DFT results

| Crystal | Space group | Case | Method | Remark | Static dielectric constant κ | lab value |
|---|---|---|---|---|---|---|
| BaFBr | #129 | lattice fixed to that of BaFCl | GGA-PBEsol | - | 8 | - |
| GaAl2N3 | #71 | - | GGA-PBE | - | 29 | - |
| KBBF (KBe2BO3F2) | #155 | -2.25% equibiaxial strain in (0001), other strain components zero | GGA-PBE | - | 5 | - |
| ordered Sc0.5In0.5N | #156 | (0001)-plane biaxial strain: +0.75% | GGA-PBEsol | - | 13 | - |
| HCdOCl | #186 | - | GGA-PBE | - | 8 | - |
| rock-salt MgSe | #225 | - | GGA-PBE | - | 19 | - |
| Ba2S3 | #109 | - | GGA-PBEsol | - | 14 | - |
| Rb2PtF6 | #164 | [11-20], [1-100] shear strain component = +0.75% | r2SCAN meta-GGA | - | 5 | - |
| ordered In0.5Al0.5P | #26 | - | GGA-PBEsol | - | 12 | - |
| rutile-type MgF2 | - | (001)-plane biaxial strain: +3% | GGA-PBE | - | 6 | unstrained MgF2 (P42/mnm): static permittivity = 5.1 (ceramic, hot-pressed) |
| Mg2ZnO3 | #164 | +3% equibiaxial strain in (0001), other strain components zero | GGA-PBEsol | - | 19 | - |
| ordered W0.5Mo0.5Se2 | #187 | (0001)-plane biaxial strain: +1.2% | PBE+D3(BJ) | doubtful | 14 | - |
| GaAl5Sb6 | #156 | - | GGA-PBE | doubtful | 16 | - |
| RbBe2BO3F2 | #155 | lattice fixed to that of KBe2BO3F2 | GGA-PBEsol | - | 5 | - |
| HfSiC2 | P63mc | +1.5% biaxial strain in the (0001) plane | GGA-PBE | doubtful | 16 | - |
| β-Ge3N4 | #176 | - | GGA-PBEsol | - | 10 | Ge3N4 (phase not stated): static permittivity = 6.5 (film) |